| compound | space group | system | functional | remark | result | expt. |
|---|---|---|---|---|---|---|
| Ti2Ru3Al | P4/mmm, #123 | - | MS-B86bl | - | near-Fermi-level density of states (DOS, window half-width ≈ 0.2 eV) 0.435 states/eV per atom | - |
| SrRuNiSi2 | I-4m2, #119 | - | MS2 | - | atomic volume 17.0 Å3/atom | - |
| YSc2InN | P4/mmm, #123 | - | r²SCAN+D3(BJ)-ATM | - | near-Fermi-level density of states (DOS, window half-width ≈ 0.2 eV) 0.466 states/eV per atom | - |
| ZrRhSb | F-43m, #216 | - | BLYP | - | E_form -0.95 eV atom⁻¹ | - |
| Zn5S3TeSe | P1 | - | DFT (r2SCAN) | - | conduction-band effective mass 0.16 mₑ | - |
| PtAu3 | C2/m, #12 | +2.4% biaxial strain in the (001) plane | hybrid DFT (HSE06) | without LO-TO splitting | maximum zone-center phonon frequency (no LO-TO splitting) 153 cm⁻¹ | - |
| MoRu | P4/nmm, #129 | - | LAK | - | calculated energy band gap 0.00 eV | Mo0.5Ru0.5 (alloy): band gap 0 eV (a metal, no gap) |
| TiNbGe | P-62m | - | MS2 | - | E_form -0.64 eV atom⁻¹ | - |
| BSeF | R3m, #160 | - | mTASK | - | conduction-band effective mass 0.34 mₑ | - |
| Ba2TeH2 | P-3m1, #164 | at 8 GPa | GLLB-SC | - | calculated energy band gap 3.06 eV | - |
| Zr2AuZn | Pmmm, #47 | - | hybrid DFT (HSE06) | - | transverse sound velocity v_t of the polycrystalline aggregate 2.173 km s⁻¹; Debye temperature (elastic) 271.7 K | - |
| Ni2In-type dicobalt germanide | - | - | DFT (r2SCAN) | - | near-Fermi-level density of states (DOS, window half-width ≈ 0.2 eV) 0.884 states/eV per atom | - |